Computed values

Formula	Symmetry	System	Theory	Remark	Result
HfCoNiSi₂ (100) surface	P4/nmm, tetragonal	5.5 Å thick film	DFT (PBEsol)	-	WF 4.66 eV
WMoCuAl₅	P4/mmm, tetragonal	neutral antisite Cu on the Mo sublattice (Cu_Mo), 32-atom simulation cell	DFT (PBE)	-	average displacement of first-nearest-neighbor atoms away from the defect site -0.018 Å; maximum host-atom displacement 0.093 Å
In₅Sb₃	I4/mmm, tetragonal	-	PET-OMAD-S (machine-learned potential)	doubtful: the cell and its end members may not have kept one structure	mixing enthalpy (reference states: In and Sb, both in space group I4/mmm) -37.68 meV atom⁻¹
Y2Pd2Pb	P4/mbm	(100) surface, 7.7 Å film	rev-vdW-DF2	doubtful	mean density of states in a window of roughly ±0.2 eV centred on E_F 0.676 states/eV per atom